r²SCAN ΔSCF gives an In atom (neighbours O at 2.06, 2.08, 2.08, 2.13 and 2.26 Å; nearest metal In at 3.10 Å; 2.07 Å from the defect) at an O vacancy (charge +2; the missing O was bonded to 2 In and 2 Ga; nearest metals In at 2.1 Å, Ga at 2.2 Å, In at 2.2 Å, Ga at 2.5 Å and Ga at 3.7 Å) in In-Ga-O in the amorphous phase (In:Ga at. ratio 2:1) (remark: not checked against measurements; a learned potential made the glass; without the cell's charged background, about 0.2 eV higher per unit of positive charge) a core-level In 3d binding-energy shift (relative to its element's mean in the defect-free film) of 0.16 eV.
LAK ΔSCF on r²SCAN geometries predicts that an In atom (neighbours O at 2.01, 2.05, 2.10, 2.20, 2.23 and 2.59 Å; nearest metal In at 3.07 Å) in In-Ga-O in the amorphous phase (In:Ga at. ratio 1:2) (quenched structure 3, no defects) (remark: not checked against measurements; a learned potential made the glass) has a core-level In 3d binding-energy shift (relative to its element's mean in the defect-free film) of 0.04 eV.